Computed values

With r2SCAN meta-GGA, we obtain for Co3 In1 N1 (Pm3̄m) a net spin moment of 0.66 μB per atom.